First-principles data

Compound, Symmetry, Functional, Result
Gd2UN4, Pbam, r2SCAN, Neel temperature 12 K; T_ord (mean field) 18 K; Weiss temperature 12 K; width of the magnon spectrum 2.5 meV; maximum magnon velocity 0.22 km/s; minimum spin-wave velocity 0.14 km/s
CaCrH5, Pnma, r2SCAN, Neel temperature 240 K; T_ord (mean field) 607 K; Weiss temperature 428 K; width of the magnon spectrum 159 meV; maximum magnon velocity 17 km/s
hematophanite (Pb4Fe3O8Cl), -, r2SCAN, Neel temperature 587 K; T_ord (mean field) 1040 K; Weiss temperature -1050 K; width of the magnon spectrum 124 meV; maximum magnon velocity 40 km/s; minimum spin-wave velocity 8.1 km/s
Sc2Co3Al, R-3m, r2SCAN, Neel temperature 647 K; T_ord (mean field) 1150 K; Weiss temperature 1130 K; width of the magnon spectrum 728 meV; maximum magnon velocity 12 km/s